Computed values

Within HSE06, HgGaAlTe$_{2}$Se$_{2}$ (#5) is found to have a theoretical least direct gap of 1.59 eV, a theoretical band gap with spin-orbit coupling of 1.35 eV and a theoretical least direct gap with spin-orbit coupling of 1.42 eV.